{"compound": "gaseous ZnCl(Me-amd)", "system": "name: chloro(N,N'-dimethylacetamidinato)zinc", "method": "binary-encounter-Bethe (BEB) theory on Hartree-Fock orbitals with an ωB97M-V threshold", "remark": "this method missed its lab check", "peak total electron-impact ionization cross section [Å²]": 19.3}
{"compound": "gaseous Fe(CO)2(NO)2", "system": "name: dicarbonyldinitrosyliron", "method": "binary-encounter-Bethe (BEB) theory on Hartree-Fock orbitals with an ωB97M-V threshold", "remark": "not checked against measurements; its ionization threshold is unsure; spin-contaminated", "peak total electron-impact ionization cross section [Å²]": 12.6}
{"compound": "gaseous HfCl4(CO)", "system": "name: carbonyltetrachlorohafnium", "method": "binary-encounter-Bethe (BEB) theory on G0W0 levels//ωB97X-D3(BJ)", "remark": "not checked against measurements", "peak total electron-impact ionization cross section [Å²]": 20.0, "electron energy at the peak of the ionization cross section [eV]": 72}
{"compound": "gaseous CuCl", "system": "name: copper monochloride", "method": "binary-encounter-Bethe (BEB) theory on G0W0 levels//ωB97X-D3(BJ)", "remark": "not checked against measurements", "peak total electron-impact ionization cross section [Å²]": 6.90, "electron energy at the peak of the ionization cross section [eV]": 104}
{"compound": "gaseous CrO2Cl", "system": "name: chlorodioxochromium", "method": "binary-encounter-Bethe (BEB) theory on G0W0 levels//ωB97X-D3(BJ)", "remark": "not checked against measurements", "peak total electron-impact ionization cross section [Å²]": 9.29, "electron energy at the peak of the ionization cross section [eV]": 90}
{"compound": "gaseous Se(NMe2)(OH)", "system": "name: (dimethylamido)(hydroxo)selenium", "method": "binary-encounter-Bethe (BEB) theory on Hartree-Fock orbitals with an ωB97M-V threshold", "remark": "this method missed its lab check", "peak total electron-impact ionization cross section [Å²]": 13.0}
{"compound": "gaseous Co(CF3)(CO)3", "system": "name: tricarbonyl(trifluoromethyl)cobalt", "method": "binary-encounter-Bethe (BEB) theory on G0W0 levels//ωB97X-D3(BJ)", "remark": "not checked against measurements; a ground state's spin is unsure", "peak total electron-impact ionization cross section [Å²]": 17.9, "electron energy at the peak of the ionization cross section [eV]": 108}
{"compound": "gaseous GeMe3(dmp)", "system": "name: (3-dimethylaminopropyl)trimethylgermane", "method": "binary-encounter-Bethe (BEB) theory on G0W0 levels//ωB97X-D3(BJ)", "remark": "this method missed its lab check", "peak total electron-impact ionization cross section [Å²]": 31.1}
{"compound": "gaseous SOBr2", "system": "name: thionyl bromide", "method": "binary-encounter-Bethe (BEB) theory on G0W0 levels//ωB97X-D3(BJ)", "remark": "this method missed its lab check", "peak total electron-impact ionization cross section [Å²]": 12.8}
{"compound": "gaseous YMe", "system": "name: methylyttrium", "method": "binary-encounter-Bethe (BEB) theory on G0W0 levels//ωB97X-D3(BJ)", "remark": "not checked against measurements", "peak total electron-impact ionization cross section [Å²]": 10.6, "electron energy at the peak of the ionization cross section [eV]": 49}
{"compound": "gaseous ScCl3(OMe2)", "system": "name: trichloro(dimethyl ether)scandium", "method": "binary-encounter-Bethe (BEB) theory on G0W0 levels//ωB97X-D3(BJ)", "remark": "not checked against measurements", "peak total electron-impact ionization cross section [Å²]": 21.3, "electron energy at the peak of the ionization cross section [eV]": 72}
{"compound": "gaseous InMe2(OSiH3)", "system": "name: dimethyl(siloxo)indium", "method": "binary-encounter-Bethe (BEB) theory on Hartree-Fock orbitals with an ωB97M-V threshold", "remark": "this method missed its lab check", "peak total electron-impact ionization cross section [Å²]": 15.1}
{"compound": "gaseous SiH2(NSi2H6)", "system": "name: (disilylamido)dihydridosilicon", "method": "binary-encounter-Bethe (BEB) theory on Hartree-Fock orbitals with an ωB97M-V threshold", "remark": "this method missed its lab check", "peak total electron-impact ionization cross section [Å²]": 13.8}
{"compound": "gaseous BMe2(NMe2)", "system": "name: (dimethylamino)dimethylborane", "method": "binary-encounter-Bethe (BEB) theory on G0W0 levels//ωB97X-D3(BJ)", "remark": "this method missed its lab check", "peak total electron-impact ionization cross section [Å²]": 17.0}
{"compound": "gaseous Si(OMe)3(OCH2CF3)", "system": "name: trimethoxy(2,2,2-trifluoroethoxy)silane", "method": "binary-encounter-Bethe (BEB) theory on G0W0 levels//ωB97X-D3(BJ)", "remark": "this method missed its lab check", "peak total electron-impact ionization cross section [Å²]": 25.3}
{"compound": "gaseous PCl4", "system": "name: phosphorus tetrachloride", "method": "binary-encounter-Bethe (BEB) theory on G0W0 levels//ωB97X-D3(BJ)", "remark": "this method missed its lab check", "peak total electron-impact ionization cross section [Å²]": 16.8}
{"compound": "gaseous TeH(SH)", "system": "name: hydrido(sulfanyl)tellurium", "method": "binary-encounter-Bethe (BEB) theory on Hartree-Fock orbitals with an ωB97M-V threshold", "remark": "this method missed its lab check", "peak total electron-impact ionization cross section [Å²]": 9.71}
{"compound": "gaseous CI4", "system": "name: tetraiodomethane", "method": "binary-encounter-Bethe (BEB) theory on G0W0 levels//ωB97X-D3(BJ)", "remark": "this method missed its lab check", "peak total electron-impact ionization cross section [Å²]": 24.3}
{"compound": "gaseous TiOBr", "system": "name: bromooxotitanium", "method": "binary-encounter-Bethe (BEB) theory on G0W0 levels//ωB97X-D3(BJ)", "remark": "not checked against measurements", "peak total electron-impact ionization cross section [Å²]": 10.0, "electron energy at the peak of the ionization cross section [eV]": 71}
{"compound": "gaseous SnMe2I", "system": "name: iododimethyltin", "method": "binary-encounter-Bethe (BEB) theory on Hartree-Fock orbitals with an ωB97M-V threshold", "remark": "this method missed its lab check", "peak total electron-impact ionization cross section [Å²]": 15.5}
{"compound": "gaseous Ge(CH2SiMe3)Cl3", "system": "name: trichloro(trimethylsilylmethyl)germane", "method": "binary-encounter-Bethe (BEB) theory on Hartree-Fock orbitals with an ωB97M-V threshold", "remark": "this method missed its lab check", "peak total electron-impact ionization cross section [Å²]": 25.5}
{"compound": "gaseous Ge(NCO)4", "system": "name: tetrakis(isocyanato)germane", "method": "binary-encounter-Bethe (BEB) theory on Hartree-Fock orbitals with an ωB97M-V threshold", "remark": "this method missed its lab check", "peak total electron-impact ionization cross section [Å²]": 17.3}
{"compound": "gaseous Mo(NtBu)2(NH2)2", "system": "name: diamidobis(tert-butylimido)molybdenum", "method": "binary-encounter-Bethe (BEB) theory on G0W0 levels//ωB97X-D3(BJ)", "remark": "not checked against measurements", "peak total electron-impact ionization cross section [Å²]": 40.1, "electron energy at the peak of the ionization cross section [eV]": 72}
{"compound": "gaseous NbO(OH)2", "system": "name: dihydroxooxoniobium", "method": "binary-encounter-Bethe (BEB) theory on G0W0 levels//ωB97X-D3(BJ)", "remark": "not checked against measurements", "peak total electron-impact ionization cross section [Å²]": 10.6, "electron energy at the peak of the ionization cross section [eV]": 86}
{"compound": "gaseous PH2(OSiMe3)", "system": "name: (trimethylsiloxy)phosphine", "method": "binary-encounter-Bethe (BEB) theory on Hartree-Fock orbitals with an ωB97M-V threshold", "remark": "this method missed its lab check", "peak total electron-impact ionization cross section [Å²]": 16.7}
{"compound": "gaseous TaO(OH)(OtBu)2", "system": "name: bis(tert-butoxo)(hydroxo)oxotantalum", "method": "binary-encounter-Bethe (BEB) theory on Hartree-Fock orbitals with an ωB97M-V threshold", "remark": "not checked against measurements", "peak total electron-impact ionization cross section [Å²]": 29.5, "electron energy at the peak of the ionization cross section [eV]": 84}
{"compound": "gaseous HfMe3", "system": "name: trimethylhafnium", "method": "binary-encounter-Bethe (BEB) theory on G0W0 levels//ωB97X-D3(BJ)", "remark": "not checked against measurements", "peak total electron-impact ionization cross section [Å²]": 16.2, "electron energy at the peak of the ionization cross section [eV]": 64}
{"compound": "gaseous Hf(OMe)4(SMe2)", "system": "name: (dimethyl sulfide)tetramethoxohafnium", "method": "binary-encounter-Bethe (BEB) theory on Hartree-Fock orbitals with an ωB97M-V threshold", "remark": "not checked against measurements", "peak total electron-impact ionization cross section [Å²]": 30.2, "electron energy at the peak of the ionization cross section [eV]": 81}
{"compound": "gaseous BH(NH2)", "system": "name: amidohydridoboron", "method": "binary-encounter-Bethe (BEB) theory on G0W0 levels//ωB97X-D3(BJ)", "remark": "this method missed its lab check", "peak total electron-impact ionization cross section [Å²]": 5.26}
{"compound": "gaseous NO2", "system": "name: nitrogen dioxide", "method": "binary-encounter-Bethe (BEB) theory on G0W0 levels//ωB97X-D3(BJ)", "remark": "this method missed its lab check", "peak total electron-impact ionization cross section [Å²]": 4.36}
{"compound": "gaseous ZnEtI", "system": "name: ethyliodozinc", "method": "binary-encounter-Bethe (BEB) theory on G0W0 levels//ωB97X-D3(BJ)", "remark": "this method missed its lab check", "peak total electron-impact ionization cross section [Å²]": 14.5}
{"compound": "gaseous Te(NHMe)2", "system": "name: bis(methylamido)tellurium", "method": "binary-encounter-Bethe (BEB) theory on G0W0 levels//ωB97X-D3(BJ)", "remark": "this method missed its lab check", "peak total electron-impact ionization cross section [Å²]": 17.2}